We ran revPBE on bcc niobium(001) (16.5 Å film) (remark: doubtful: it includes the strain energy of another functional's geometry) and found that its surface formation energy is 2.20 J/m². Measurements on Nb (Im-3m) find a mean surface energy of 2.1 J/m² (high temperature, printed temperature unit doubtful).
When ferroelectric lithium tantalate(11-20) in R3c, rhombohedral (7.8 Å film) is calculated with SevenNet-0 (machine-learned potential), the surface formation energy is 1.19 J/m².